According to RPBE, the Si adatom on TiSi2(110) (C49 phase, Si-terminated) (topmost atoms moved to the most favorable positions found, as-cut periodicity retained) (remark: not checked against measurements; its lowest form is 2 × Si vacancy plus 3 × Si adatom; a lower form of the defect may exist; may not be converged with the cell's size; uses lower magnetic states in which it wasn't relaxed; another, rearranged cut of this plane is lower; this form of the face wouldn't be stable in equilibrium) has an effective formation energy (against the bulk, stoichiometric crystal at 300 °C) of -1.11 eV. At the GGA-PBEsol level, the vacancy left by removing one Zr atom from the Si/Zr-terminated (001) surface of CrB-type ZrSi (unreconstructed surface) (remark: not checked against measurements; uses lower magnetic states in which it wasn't relaxed; this ideal face wouldn't be stable in equilibrium) shows an effective formation energy (against the bulk, stoichiometric crystal at 300 °C) of 0.72 eV. At the GGA-PBEsol level, Si_ad on Hf/Si-terminated C49-HfSi2(001) (unreconstructed surface) (remark: not checked against measurements; this ideal face wouldn't be stable in equilibrium) shows an effective formation energy (against the bulk, stoichiometric crystal at 300 °C) of -0.52 eV. According to GGA-PBEsol, a Va(Cu) center in AlCu in C2/m, #12 (lattice parameter β = 125 deg) (remark: the same calculation in r2SCAN missed its lab check on diffusion in compounds) has an effective formation energy (stoichiometric crystal at 300 °C) of 0.38 eV. At the r²SCAN level, V_RhV_Si in RhSi in Pnma, #62 (remark: this method missed its lab check on diffusion in compounds) shows an effective formation energy (stoichiometric crystal at 300 °C) of 3.41 eV. At the GGA-PBEsol level, the Sc adatom on the Al/Sc-terminated (111) surface of Cu3Au-type Al3Sc (unreconstructed surface) (remark: not checked against measurements) shows an effective formation energy (against the bulk, stoichiometric crystal at 300 °C) of 1.64 eV. According to GGA-PBEsol, the Os vacancy at the Al-terminated OsAl(100) surface (CsCl structure) (bulk-terminated, minimum-surface-energy termination) (remark: not checked against measurements) has an effective formation energy (against the bulk, stoichiometric crystal at 300 °C) of 1.01 eV. According to r²SCAN, a Va(Os) center in Al3Os2 in I4/mmm, #139 (remark: this method missed its lab check on diffusion in compounds; uses lower magnetic states in which it wasn't relaxed) has an effective formation energy (stoichiometric crystal at 300 °C) of 1.86 eV. According to RPBE, the Li vacancy on Li-terminated L12 Al3Li(100) (top atoms shifted to the lowest form found in the cut's own cell) (remark: not checked against measurements; its lowest form is Al vacancy plus Al on Li's site; this form of the face wouldn't be stable in equilibrium) has an effective formation energy (against the bulk, stoichiometric crystal at 300 °C) of 0.22 eV. According to GGA-PBEsol, the vacancy left by removing one Si atom from the Sc/Si-terminated (001) surface of CrB-type ScSi (unreconstructed surface) (remark: not checked against measurements) has an effective formation energy (against the bulk, stoichiometric crystal at 300 °C) of 0.78 eV. At the r²SCAN level, a Va(Al) center in Al5W in P6_322, #182 (remark: this method missed its lab check on diffusion in compounds) shows an effective formation energy (stoichiometric crystal at 300 °C) of 1.46 eV. At the RPBE level, the Si adatom on Ir/Si-terminated MnP-type IrSi(010) (ideal cut) (remark: not checked against measurements; the perfect crystal would probably distort at 0 K; this ideal face wouldn't be stable in equilibrium; the crystal distorts easily, so it may depend on the cell; may not be converged with the cell's size) shows an effective formation energy (against the bulk, stoichiometric crystal at 300 °C) of 0.80 eV. At the GGA-PBEsol level, Ni–vacancy pair on the Si sublattice in NiSi2 in Fm-3m, #225 (remark: the same calculation in r2SCAN missed its lab check on diffusion in compounds; which defect holds an off-stoichiometry is unsure) shows an effective formation energy (stoichiometric crystal at 300 °C) of 1.76 eV. At the GGA-PBEsol level, the Al adatom on a CsCl-type NiAl(110) surface terminated by both Al and Ni atoms (unreconstructed surface) (remark: not checked against measurements) shows an effective formation energy (against the bulk, stoichiometric crystal at 300 °C) of 1.18 eV. At the GGA-PBEsol level, the Hf vacancy on Al-terminated D022 Al3Hf(112) (topmost atoms moved to the most favorable positions found, as-cut periodicity retained) (remark: not checked against measurements) shows an effective formation energy (against the bulk, stoichiometric crystal at 300 °C) of 0.05 eV. According to RPBE, the Si vacancy on the Si/Ti-terminated (101) surface of FeB-type TiSi (bulk-terminated, minimum-surface-energy termination) (remark: not checked against measurements) has an effective formation energy (against the bulk, stoichiometric crystal at 300 °C) of 0.41 eV. According to RPBE, the Al vacancy on the Al/Rh-terminated (211) surface of CsCl-type RhAl (unreconstructed surface) (remark: not checked against measurements; this ideal face wouldn't be stable in equilibrium) has an effective formation energy (against the bulk, stoichiometric crystal at 300 °C) of 1.03 eV. At the GGA-PBEsol level, the W vacancy on Si-terminated W5Si3-type W5Si3(100) (ideal cut, lowest-energy termination) (remark: not checked against measurements) shows an effective formation energy (against the bulk, stoichiometric crystal at 300 °C) of 0.66 eV. At the r²SCAN level, Y-Si divacancy in YSi in Cmcm (remark: this method missed its lab check on diffusion in compounds; uses lower magnetic states in which it wasn't relaxed) shows an effective formation energy (stoichiometric crystal at 300 °C) of 3.45 eV. At the r²SCAN level, the Ru adatom on a CsCl-type RuSi(110) surface terminated by both Ru and Si atoms (unreconstructed surface) (remark: not checked against measurements; its lowest form is Ru on Si's site plus Si adatom; uses lower magnetic states in which it wasn't relaxed) shows an effective formation energy (against the bulk, stoichiometric crystal at 300 °C) of 3.12 eV. According to GGA-PBEsol, V_AlV_Y in Al3Y in P6_3/mmc, #194 (remark: the same calculation in r2SCAN missed its lab check on diffusion in compounds) has an effective formation energy (stoichiometric crystal at 300 °C) of 3.41 eV. At the r²SCAN level, the Ni vacancy on Al-terminated D513 Ni2Al3(0001) (bulk-terminated, minimum-surface-energy termination) (remark: not checked against measurements; this ideal face wouldn't be stable in equilibrium) shows an effective formation energy (against the bulk, stoichiometric crystal at 300 °C) of 0.46 eV. At the GGA-PBEsol level, a single Al vacancy at the Al-terminated (111) surface of C15 Al2Lu (bulk-terminated, minimum-surface-energy termination) (remark: not checked against measurements) shows an effective formation energy (against the bulk, stoichiometric crystal at 300 °C) of 1.01 eV. At the RPBE level, a Va(Mo) center in Mo3Si in Pm-3n, #223 (remark: the same calculation in r2SCAN missed its lab check on diffusion in compounds) shows an effective formation energy (stoichiometric crystal at 300 °C) of 1.84 eV.